Calculated properties

With r²SCAN, we obtain for L10 TiGa an rms Fermi velocity of 4.97 10⁵ m/s, an ωp (E ∥ a) of 5.31 eV, an ωp,b of 5.31 eV and an unscreened plasma frequency along c of 4.44 eV.
Calculations on 1T-iridium ditelluride with r²SCAN yield an rms Fermi velocity of 6.70 10⁵ m/s, an ωp (E ∥ a) of 5.62 eV, an ωp,b of 5.62 eV and an unscreened plasma frequency along c of 4.18 eV.